| formula | system | functional | result |
|---|---|---|---|
| cubic perovskite SrZrO₃ | +3% (111) biaxial strain, out-of-plane dimension fixed | DFT-PBE | calculated min. direct gap 3.371 eV |
| Cd2ZnCl6 | sheet, on the lattice of Mg2ZnCl6 | PBE+D3(BJ) | E_vac − E_VBM 7.63 eV |